DFT results

Ir (fcc) sigma-9 (221)[1-10] symmetric tilt boundary containing Ti, solute coverage of one atom per 0.89 nm² by DFT-PBEsol (remark: the same calculation in r2SCAN missed its lab check) -> minimum segregation energy over all sites, relative to a substitutional site in bulk Ir (negative if bound) -0.21 eV
Ti at the Ir/α-Al<sub>2</sub>O<sub>3</sub> coincidence phase boundary, (111) plane of Ir against the Al-terminated (0001) plane of α-Al<sub>2</sub>O<sub>3</sub>, solute replacing the most open Ir atom, one per 0.77 nm², 3:1 surface-cell coincidence, 30° rotation, strain on Al<sub>2</sub>O<sub>3</sub> -1.1% and -1.1% by DFT (r2SCAN) (remark: not checked against measurements; an idealized interface, with no sites tried inside the Al2O3; the cell's two interfaces act on each other across the thin layer) -> ΔE<sub>seg</sub> (bulk Ir substitutional reference, negative = exothermic segregation) 0.14 eV
O at the Ir(111)‖3C-SiC(111) coincidence interface, SiC being Si-terminated, solute on an Ir site, 0.3 Å from the interface, 0.77 nm²/solute, 4:3 matched surface cells, rotated 30°, SiC strained by 1.9%/1.9% by DFT (r2SCAN) (remark: not checked against measurements; an idealized interface, with no sites tried inside the SiC; the solute relaxes over 1 Å off that site) -> ΔE<sub>seg</sub> (bulk Ir substitutional reference, negative = exothermic segregation) -2.41 eV
Ag at the Ir/TiN coincidence phase boundary with (111) planes facing each other and Ti-terminated TiN, 1 solute per 1.02 nm², 16:13 surface unit cell match, twist angle 13.9°, TiN strain 0.8% and 0.8% by DFT (r2SCAN) (remark: not checked against measurements; an idealized interface, with no sites tried inside the TiN) -> minimum segregation energy over all sites, relative to a substitutional site in bulk Ir (negative if bound) -0.42 eV